The band of the antisymmetric Mo-O stretch of O bonded to two Al and Mo (mixed with the bend of OH bonded to two Al; skeletal bend at Al bonded to six O; one mode per cell) at the reacting site after the step O-H* + O-MoF5* → (O)2MoF4* + HF (earlier: MoF6 binds at O-H and loses F as HF) on hydroxylated α-Al2O3(0001), with 15.3 bridging OH per nm² (1.4 nm² cell) was studied in rev-vdW-DF2 (remark: not checked against measurements; the product may have lower forms; less sure, as it couples to atoms that were held), where its out-of-plane IR intensity per cell equals 22 km/mol. Within r²SCAN, a germanium-vacancy complex in diamond cubic Si (total magnetic moment 1 μB for q = -1 and 0 μB for q = -2, metastable configuration at q = -1) (remark: one vibration describes it poorly; one charge would lose its carrier to a band; other motions may carry the capture; the carrier moves to other atoms on the way, and a lower barrier may exist; such barriers missed their lab check, and real ones can be far lower) is found to have a Marcus hole-capture barrier, q = -2 of 0.32 eV.